formula, symmetry, case, method, unit cell dimension a [Å], cell parameter along the c axis [Å]
ZnO (zinc(II) oxide), "P63mc, hexagonal", "B4 structure, equal triaxial tension maintained at 2 GPa", r2SCAN, 3.255, 5.242